DFT results

formula	space group	experiment	functional	result
BiScO4	P2/c	-	DFT-HSE06	calculated least direct gap 2.82 eV; calculated band gap with spin-orbit coupling 2.83 eV; density 7.04 g/cm³; energy above competing phases 54 meV/atom
InAlTe3	Cc	-	DFT-r2SCAN	calculated least direct gap 1.46 eV
α-strontium metasilicate	C2/c	density = 3.65 g/cm³ (monoclinic)	PBE0	calculated least direct gap 7.23 eV; density 3.64 g/cm³; energy above competing phases -67 meV/atom
Mg8V5O16	P1	-	r2SCAN+U	calculated least direct gap 0.73 eV
Ca2(CN2)F2	P-3m1	-	DFT-HSE06	calculated least direct gap 5.44 eV
ordered Mg0.75Zn0.25O	Pm-3m	-	DFT-HSE06	calculated least direct gap 5.29 eV
Cu2SiTe3	Cc	Cu2SiTe3 (cubic): density = 5.47 g/cm³ (possibly tetragonal)	DFT-HSE06	calculated least direct gap 1.06 eV; density 5.66 g/cm³; energy above competing phases -5 meV/atom
CsPbLaF6	I4mm	-	PBE0	calculated least direct gap 7.21 eV; density 5.64 g/cm³; energy above competing phases 22 meV/atom
LaAsTe	Pnma	-	DFT-HSE06	calculated least direct gap 0.55 eV
dicalcium uranate	P2_1/c	density = 5.55 g/cm³ (294.65 K)	HSEsol	calculated least direct gap 4.19 eV; density 5.83 g/cm³; energy above competing phases 24 meV/atom
Te2SeO7	Pmn2_1	-	DFT-HSE06	calculated least direct gap 4.62 eV; calculated band gap with spin-orbit coupling 4.42 eV
BaGeTeO6	P-6c2	-	DFT-HSE06	calculated least direct gap 5.36 eV
lithium metahafnate	Cmmm	-	DFT-HSE06	calculated least direct gap 6.23 eV
Ga2Se3	I41md	Ga2Se3 (α, sphalerite, F-43m): smallest direct gap = 2.1 eV; Ga2Se3 (β, Cc): band gap = 1.96 eV (300 K, indirect, electroabsorption)	r2SCANh	calculated least direct gap 2.87 eV; calculated band gap with spin-orbit coupling 2.78 eV; density 4.46 g/cm³; energy above competing phases 9 meV/atom
BaY2Si3O10	P21/m	-	DFT-HSE06	calculated least direct gap 6.68 eV
hafnium oxysulfide	P2_13	-	DFT-HSE06	calculated least direct gap 4.78 eV